First-principles data

## bare Ru(0001), bis(cyclopentadienyl)ruthenium adsorbed on a full inhibitor layer of (dimethylamino)trimethylsilane (bound by SiMe3(NMe2) → SiC5H14N* + ½ H2; 1.9 per nm²), 1.57 nm² cell
transition-state theory on rev-vdW-DF2//r2SCAN+rVV10 results
remark: not checked against measurements; with estimated vibrations
Arrhenius activation energy of molecular desorption (250 °C): 0.37 eV
log10 of the rate constant of molecular desorption in s⁻¹ (150 °C): 11.9
log10 of the rate constant of molecular desorption in s⁻¹ (250 °C): 12.8

## a-SiO2 with a surface OH coverage of 4.1 per nm², bis(ethylcyclopentadienyl)ruthenium adsorbed on a full inhibitor layer of tris(dimethylamino)(methyl)silane (bound by SiMe(NMe2)3 + H* → SiC5H15N2* + C2H7N; 1.4 per nm²), less one molecule per cell,, supercell area of 1.45 nm²
transition-state theory on r2SCAN+rVV10 results
remark: not checked against measurements; one patch of a glass that a learned potential made; the slab has a lower form; with estimated vibrations
Arrhenius activation energy of molecular desorption (250 °C): 1.05 eV
log10 of the prefactor of molecular desorption in s⁻¹ (250 °C): 18.2
log10 of the rate constant of molecular desorption in s⁻¹ (150 °C): 5.8
log10 of the rate constant of molecular desorption in s⁻¹ (250 °C): 8.2
log10 of the rate constant of molecular desorption in s⁻¹ (350 °C): 9.8

## clean W(110) surface, Mo(CO)6 adsorbed on a full inhibitor layer of trimethoxy(propyl)silane (bound by Si(nPr)(OMe)3 → SiC5H13O2* + CH2O* + ½ H2; 2.0 per nm²), supercell area of 1.48 nm²
transition-state theory on rev-vdW-DF2//r2SCAN+rVV10 results
remark: not checked against measurements; with estimated vibrations
Arrhenius activation energy of molecular desorption (250 °C): 0.44 eV
log10 of the rate constant of molecular desorption in s⁻¹ (150 °C): 11.1
log10 of the rate constant of molecular desorption in s⁻¹ (250 °C): 12.2
log10 of the rate constant of molecular desorption in s⁻¹ (350 °C): 12.8

## NH2/NH-terminated amorphous Si3N4 (4.3 NH2/nm², 4.3 NH/nm²), AsH3 adsorbed, supercell area of 1.16 nm²
transition-state theory on optB88-vdW//r2SCAN+rVV10 results
remark: not checked against measurements; one patch of a glass that a learned potential made; the slab has a lower form
Arrhenius activation energy of molecular desorption (250 °C): 0.29 eV
log10 of the rate constant of molecular desorption in s⁻¹ (150 °C): 11.4
log10 of the rate constant of molecular desorption in s⁻¹ (250 °C): 12.1
log10 of the rate constant of molecular desorption in s⁻¹ (350 °C): 12.5
log10 of the rate constant of molecular desorption in s⁻¹ (450 °C): 12.8

## a-Al2O3 with a surface OH coverage of 7.2 per nm², H2O adsorbed on a full inhibitor layer of ethanol (bound by EtOH + OH* → C2H5O* + H2O; 5.4 per nm²), supercell area of 1.11 nm²
transition-state theory on ωB97M-V//r2SCAN+rVV10 results
remark: r2SCAN+rVV10 missed its lab check on layers' densities and losses; one patch of a glass that a learned potential made; the reference surface relaxed to a lower form; the slab has a lower form
Arrhenius activation energy of molecular desorption (250 °C): 0.73 eV
log10 of the rate constant of molecular desorption in s⁻¹ (150 °C): 7.4
log10 of the rate constant of molecular desorption in s⁻¹ (250 °C): 9.1
log10 of the rate constant of molecular desorption in s⁻¹ (350 °C): 10.2
log10 of the rate constant of molecular desorption in s⁻¹ (450 °C): 11.0